| Formula | Symmetry | Case | Functional | Phonon frequency at 50% of cumulative κ_lat (grain size 100 nm) [cm⁻¹] | Phonon frequency at 90% of cumulative κ_lat (grain size 100 nm) [cm⁻¹] |
|---|---|---|---|---|---|
| MgSnAsP | I212121 | at 600 K | r2SCAN+rVV10 | 50 | 137 |
| gadolinium oxide (Gd7O12) | No. 148 | evaluated at temperature T = 300 K | r²SCAN | 57 | 143 |
| lanthanum gallium selenide (LaGaSe2) | No. 6 | evaluated at temperature T = 600 K | r2SCAN+rVV10 | 57 | 117 |
| MnCrP2O8 | No. 11 | evaluated at temperature T = 600 K | r2SCAN+U | 91 | 236 |
| TiYO3F | No. 12 | evaluated at temperature T = 300 K | r²SCAN | 84 | 375 |
| Mn2Ge3O8 | No. 12 | evaluated at temperature T = 300 K | r2SCAN+U | 95 | 253 |
| orthorhombic Ni3As2O8 | - | evaluated at temperature T = 300 K | r2SCAN+U | 98 | 209 |
| ZnCa2AsP | No. 36 | evaluated at temperature T = 600 K | r²SCAN | 66 | 173 |